DFT results

r2SCAN+rVV10 run on amorphous SiO2 with a surface OH density of 4.1 nm⁻², band of the rock of CH3 bonded to C (mixed with the N-C stretch of CH2 bonded to C and N; C-C stretch of CH3 bonded to C; the lower in wavenumber of 2 such; one mode per cell) at the reacting site before the step O-H* + (O)2Hf(NEtMe)2* → (O)3Hf(NEtMe)* + HNEtMe (earlier: Hf(NEtMe)4 binds at O-H and loses NEtMe as HNEtMe, then the grafted group loses NEtMe as HNEtMe to another O-H), cell area 1.5 nm² (remark: one small patch, and a learned potential made the glass) finished: weight of the assigned motion in the band = 27 %